DFT results

r2SCAN meta-GGA run on NbWTe4 [Cm], sheet, 1 layer finished: density of electronic states g(E) within roughly 0.2 eV on either side of the Fermi level = 0.569 states/eV per atom
DFT (PBE) run on HfN2Ti [P4/mmm], (110) facet, thickness t = 4.4 Å finished: density of electronic states g(E) within roughly 0.2 eV on either side of the Fermi level = 0.512 states/eV per atom
r2SCAN meta-GGA run on HfZrC2 [P-6m2], (11-20) surface, 8.3 Å film finished: density of electronic states g(E) within roughly 0.2 eV on either side of the Fermi level = 0.370 states/eV per atom
DFT (PBEsol) run on rock salt NTi [Fm-3m], (110) facet, thickness t = 5.9 Å finished: density of electronic states g(E) within roughly 0.2 eV on either side of the Fermi level = 0.479 states/eV per atom